Computed values

Compound, Case, Method, Remark, E_seg relative to the most stable bulk Ir site (negative = bound) [eV]
Co migration along the Ti-terminated Ir(111)/TiN(111) coincidence interface, "near-coincidence 16:13 cell, rotated through 13.9°, TiN layer under 0.8% and 0.8% in-plane strain", GGA-PBEsol, the same calculation in r2SCAN missed its lab check; an idealized interface, -0.15